Calculated properties

Formula, Case, Theory, Remark, Result
"rearranged form of bare monoclinic HfO2(001), then modified (added HCl: 0.9 per nm²)", "recoil ejection of HfCl from the surface, 18.75 eV recoil along the outward surface normal applied to HfCl as a unit, bridging ligands included, 5 Hf-O and 1 Cl-Hf surface bonds, Hf 1.97 Å beneath the topmost atom, 1.06 nm² supercell, T = 0 K, single MD trajectory, fragment taken as the kicked atoms with any ligands carried along, less any that detached", r²SCAN molecular dynamics, -, local magnetic moment of the ejected fragment (atomic spheres) at 13.3 fs 0.00 μ_B; local magnetic moment of the ejected fragment (atomic spheres) at 26.8 fs 0.00 μ_B; local magnetic moment of the ejected fragment (atomic spheres) at 40.3 fs 0.00 μ_B; local magnetic moment of the ejected fragment (atomic spheres) at 55.3 fs 0.00 μ_B; local magnetic moment of the ejected fragment (atomic spheres) at 71.8 fs 0.00 μ_B; local magnetic moment of the ejected fragment (atomic spheres) at 91.3 fs 0.00 μ_B
"fluorinated α-Al2O3(0001), with 15.3 bridging F per nm², then modified (O replaced by 2 F: 4.4 per nm²)", "recoil ejection of AlF from the surface, kick along the outward normal to the group AlF as a whole with ligands that it shared with its neighbours, which has 5 Al-F and 1 F-Al bonds to the surface and whose Al lies 1.17 Å below the highest atom, 1.37 nm² cell at 0 K, one trajectory after a recoil of 10.09 eV, the departing fragment being the kicked atoms with any ligands that hung on them, less any that have broken away", r²SCAN molecular dynamics, -, local magnetic moment of the ejected fragment (atomic spheres) at 109.63 fs 0.00 μ_B; local magnetic moment of the ejected fragment (atomic spheres) at 137.94 fs 0.00 μ_B; local magnetic moment of the ejected fragment (atomic spheres) at 173.94 fs 0.00 μ_B
"(111) surface of aluminum, initially bare, with 10.9 bromine atoms added per square nanometer", "recoil ejection of AlBr2 from the surface, single trajectory, 1.834 eV kick to the whole AlBr₂ group along the outward normal (2 Al-Br surface bonds, Al 2.06 Å below the topmost atom), 0.83 nm² cell at 0 K, fragment taken as the kicked atoms with the ligands they carried, less any lost on the way", r²SCAN molecular dynamics, "may be off, as the trajectory didn't conserve energy well", local magnetic moment of the ejected fragment (atomic spheres) at 39.03 fs 0.00 μ_B; local magnetic moment of the ejected fragment (atomic spheres) at 89.67 fs 0.00 μ_B; local magnetic moment of the ejected fragment (atomic spheres) at 179.27 fs 0.00 μ_B; local magnetic moment of the ejected fragment (atomic spheres) at 522.1 fs 0.00 μ_B; local magnetic moment of the ejected fragment (atomic spheres) at 1133.74 fs 0.00 μ_B; local magnetic moment of the ejected fragment (atomic spheres) at 1285.68 fs 0.00 μ_B
"initially bare monoclinic ZrO2(-111), then modified (O replaced by 2 Cl: 3.0 per nm²)", "recoil ejection of Zr from the surface, kick along the outward normal to the Zr atom, which has 4 Zr-O and 2 Zr-Cl bonds to the surface and lies 2.35 Å below the highest atom, 1.33 nm² cell at 0 K, one trajectory after a recoil of 20.5 eV, the departing fragment being the kicked atoms with any ligands that hung on them, less any that have broken away", r²SCAN molecular dynamics, "may be off, as the trajectory didn't conserve energy well", local magnetic moment of the ejected fragment (atomic spheres) at 112.32 fs 0.00 μ_B; local magnetic moment of the ejected fragment (atomic spheres) at 172.08 fs 0.00 μ_B; local magnetic moment of the ejected fragment (atomic spheres) at 208.84 fs 0.00 μ_B; local magnetic moment of the ejected fragment (atomic spheres) at 244.15 fs 0.00 μ_B; local magnetic moment of the ejected fragment (atomic spheres) at 285.1 fs 0.00 μ_B
"initially bare Mo(110), then modified (added H: 4.8 per nm²)", "recoil ejection of MoH from the surface, kick along the outward normal to the group MoH as a whole with ligands that it shared with its neighbours, which has 10 Mo-Mo, 1 Mo-H and 2 H-Mo bonds to the surface and whose Mo lies 1.10 Å below the highest atom, 0.84 nm² cell at 0 K, one trajectory after a recoil of 7.958 eV, the departing fragment being the kicked atoms with any ligands that hung on them, less any that have broken away", r²SCAN molecular dynamics, -, local magnetic moment of the ejected fragment (atomic spheres) at 150.39 fs 4.47 μ_B; local magnetic moment of the ejected fragment (atomic spheres) at 198.79 fs 4.53 μ_B